DFT results

Compound; Symmetry; Case; Theory; Remark; Isotropic part of the ¹³⁹La hyperfine tensor [MHz]; b(¹³⁹La) (A∥ = a_iso + 2b) [MHz]
hexagonal La2O3; P-3m1; N_O–Si_La center, charge +1, spin 1/2, on the O site with 6 La at a mean 2.73 Å, about Cs symmetry, nucleus: La with 6 O at 2.39 to 2.73 Å and 1 N at 2.41 Å, 2.41 Å from the atom with the most spin; r²SCAN on HSE06 geometries; "this charge is never the stable one; the isotropic part lacks core polarization"; 309; 65.3